non-crystalline In-Ga oxide of metal composition In:Ga = 1:1, Ga atom (bonded to 4 O at 1.83 to 1.88 Å), defect-free, quenched sample 2
functional: r2SCAN
remark: such values missed their lab check; a learned potential made the glass
⁷¹Ga quadrupole coupling C_Q (eQV_zz/h): 14.1 MHz
quadrupole asymmetry parameter η: 0.39

wurtzite CoO(0001) with 5.7 bridging OH per nm² (a model of cobalt's native oxide), tetrakis(ethylmethylamido)hafnium adsorbed, 1.40 nm² cell
functional: transition-state theory on rev-vdW-DF2//r²SCAN+rVV10
remark: not checked against measurements; includes a rearrangement of the surface; this method nearly closes the oxide's gap
Arrhenius E_des for intact molecular desorption at 250 °C: 1.72 eV
150 °C rate constant for desorption as the intact molecule, as log10(k/s⁻¹): 3.4
250 °C rate constant for desorption as the intact molecule, as log10(k/s⁻¹): 7.3
350 °C rate constant for desorption as the intact molecule, as log10(k/s⁻¹): 10.0
450 °C rate constant for desorption as the intact molecule, as log10(k/s⁻¹): 11.9

cubic scandium trialuminide (space group Pm-3m), Al replacing Sc at the coherent twin interface with (111) twin plane, a mirror twin, relative to its site in the bulk
functional: RPBE on rescaled r²SCAN geometries (VASP)
remark: not checked against measurements
relative energy of the site adjacent to 12 aluminum atoms at a distance of 0.0 Å from the middle of the fault: -0.106 eV
relative energy of the site adjacent to 12 aluminum atoms at a distance of 2.3 Å from the middle of the fault: -0.148 eV

dried amorphous SiO2, with strained, exposed Si and 1.4 free OH per nm², reaction SiMe3(NMe2) → SiMe3* + NMe2* (opening one of the surface's Si-O bonds; SiMe3(NMe2) = (dimethylamino)trimethylsilane), 1.45 nm² cell, gas at 10 Pa
functional: transition-state theory on ωB97M-V//r²SCAN+rVV10
remark: r2SCAN+rVV10 missed its lab check on sticking probabilities; a lower path may exist; an unconfirmed saddle; one patch of a glass that a learned potential made; the slab has a lower form; with estimated vibrations
Arrhenius E_a of the reaction from the adsorbed state at 250 °C: 0.91 eV
log10 of the surface reaction rate constant relative to the adsorbed state, k in s⁻¹, T = 250 °C: 6.0
log10 of the rate constant of the reverse reaction in s⁻¹ at 250 °C: -12.3
log10 of the reactive sticking coefficient at 250 °C: 0.0